{"formula": "Ta2V2N3", "sg": "Fmmm", "xc": "PET-OMat-S (machine-learned potential)", "alloy formation enthalpy from the I4/mmm parent compounds V4N3 and Ta4N3 [meV atom⁻¹]": 2.626}